DFT-r2SCAN predicts that rhenium(VII) oxide (Re2O7) (space group Cmc21) has a bulk modulus K of 25 GPa. r²SCAN+rVV10 gives Cs2NiC2 (space group P-3m1) an enthalpy of formation of 0.07 eV/atom. DFT-r2SCAN gives ordered Mg0.75Zn0.25S (space group Pmn21) a shear modulus μ of 23 GPa and a Young's modulus (Y) of 62 GPa. DFT-HSE06 predicts that Si4P2S5 (space group P42/mcm) (carriers: electrons) has a minimum vertical separation between the two lowest conduction bands near the CBM (HSE06, up to 5 eV) of 0.00 eV. the study of a defect (r²SCAN+rVV10, against HSE06's band edges) gives interstitial H in CsPd2S3 (space group R-3m) a mid-gap defect formation energy in the most favourable chemical-potential limit of 1.02 eV. DFT-r2SCAN predicts that ordered Zr0.5Ti0.5Co (space group Fm-3m) has a mean surface energy of the equilibrium morphology of 2.11 J/m2, a flatness of the equilibrium crystal habit of 1, an elongation of the Wulff shape of 1, a sphericity (Wulff construction) of 0.93 and a formation energy of a 5-nanometer particle of -0.069 eV/atom. r²SCAN+rVV10 predicts that NaTe2Y (space group R-3m) has an enthalpy of formation of -1.58 eV/atom. DFT-r2SCAN gives the Ag3As2O7(1 1 -1) surface (space group C2/c) (remark: perhaps lowered by a distortion) a γ_surf of 0.34 J/m2.